Computed values

ωB97M-V//r2SCAN+rVV10 predicts that HfCl4 adsorbed on a full inhibitor layer of phenol (bound by phenol → C6H5O* + H*; 1.7 per nm²) on a-Si3N4 slab terminated by NH2 (4.3 nm⁻²) and NH (4.3 nm⁻²) (1.16 nm² cell) (remark: not checked against measurements; one patch of a glass that a learned potential made; the slab has a lower form) has a molecular E_ads, negative for exothermic adsorption of -2.10 eV.

transition-state theory on r2SCAN+rVV10 gives the reaction [C4H9S]* + MoCl5 → Cl* + [C4H9S]MoCl4 at a full inhibitor layer of butanethiol (bound by BuSH → C4H9S* + ½ H2; 5.3 per nm²) on W(110), with half a layer of O in threefold hollows (2×1) (1.70 nm² cell, gas at 10 Pa) (remark: not checked against measurements; a higher saddle may lie on the way; an inhibitor lifts off the surface, over an unknown barrier; each molecule is taken to wait as the bound ion; from a constrained structure, not a true saddle; the adsorbed precursor is ionized, so this holds only at about one per cell; with estimated vibrations) a log10 of the site-normalised net rate (s⁻¹) at 250 °C, parallel reactions not considered of -2.9, a log10 of the site-normalised net rate (s⁻¹) at 400 °C, parallel reactions not considered of -2.1 and a log10 of the site-normalised net rate (s⁻¹) at 550 °C, parallel reactions not considered of -1.8.

optB88-vdW//r2SCAN+rVV10 gives tris(acetylacetonato)ruthenium adsorbed on a full inhibitor layer of aniline (bound by aniline → C6H6N* + ½ H2; 1.9 per nm²) on bare Ru(0001) surface (1.57 nm² cell) (remark: not checked against measurements; it binds more strongly between the inhibitors) a molecular E_ads, negative for exothermic adsorption of -1.26 eV.

r2SCAN+rVV10 predicts that the reaction O-H* + ZrCl4 → O-ZrCl3* + HCl at a full inhibitor layer of butanethiol (bound by BuSH + OH* → C4H9S* + H2O; 3.3 per nm²), less one molecule per cell, on amorphous HfO2 with 6.7×10¹⁴ OH/cm² (1.19 nm² cell) (remark: an unconfirmed saddle; one patch of a glass that a learned potential made) has a H–Cl distance between the reacting atoms in the transition state of 1.46 Å, a Zr–O distance between the reacting atoms in the transition state of 1.94 Å, an O–H distance between the reacting atoms in the transition state of 1.32 Å and a Zr–Cl distance between the reacting atoms in the transition state of 3.24 Å.

transition-state theory on optB88-vdW//r2SCAN+rVV10 predicts that bis(ethylcyclopentadienyl)ruthenium adsorbed on bare Cu(100) surface (1.01 nm² cell, gas at 10 Pa) (remark: not checked against measurements; crowded by its periodic images) has a log10 of the equilibrium site occupancy (fraction of sites) by the intact molecule at 250 °C, neglecting reactions of -3.6.

transition-state theory on optB88-vdW//r2SCAN+rVV10 gives MoO2Cl2 adsorbed on a full inhibitor layer of 1-octanethiol (bound by OctSH → C8H17S* + ½ H2; 5.6 per nm²), less one molecule per cell, on TiN (100), bare (1.78 nm² cell) (remark: not checked against measurements; the adsorbed precursor has a lower state, perhaps behind a barrier; the reference layer relaxed to a lower form; with estimated vibrations) a log10[k_des,mol (s⁻¹)] at 250 °C of 12.4.

transition-state theory on ωB97M-V//r2SCAN+rVV10 predicts that the reaction RuCp2 → Ru(C5H5)* + C5H5* (opening one of the surface's Si-O bonds; RuCp2 = bis(cyclopentadienyl)ruthenium) on SiO2 (amorphous, Si-CH3 surface density 4.1/nm²) (1.45 nm² cell, gas at 10 Pa) (remark: r2SCAN+rVV10 missed its lab check on sticking probabilities; may include the release of crowding strain; one patch of a glass that a learned potential made; the saddle may be that of another motion; the slab may have a lower form) has an Arrhenius E_a of the reaction from the adsorbed state at 250 °C of 4.62 eV, a log10 of the surface reaction rate constant relative to the adsorbed state, k in s⁻¹, T = 250 °C of -32.1, a decadic logarithm of the reverse reaction rate constant, k in s⁻¹, at 250 °C of 10.1 and a log10 of the gross forward rate per site in s⁻¹ at 250 °C, not corrected for the reverse reaction of -39.3.

transition-state theory on r2SCAN+rVV10 gives the reaction MoCl5 → MoCl4* + Cl* at a full inhibitor layer of phenylphosphonic acid (bound by PhPO3H2 + OH* → PC6H6O3* + H2O; 3.6 per nm²), less one molecule per cell, on amorphous Al2O3 with 7.2×10¹⁴ OH/cm² (1.11 nm² cell, gas at 10 Pa) (remark: not checked against measurements; an unconfirmed saddle; one patch of a glass that a learned potential made; the product can fall back, so it assumes a further step that takes 1 s; the reference layer relaxed to a lower form; the slab has a lower form; with estimated vibrations) a log10 of the site-normalised net rate (s⁻¹) at 250 °C, parallel reactions not considered of -20.8, a log10 of the site-normalised net rate (s⁻¹) at 400 °C, parallel reactions not considered of -19.3 and a log10 of the site-normalised net rate (s⁻¹) at 550 °C, parallel reactions not considered of -18.3.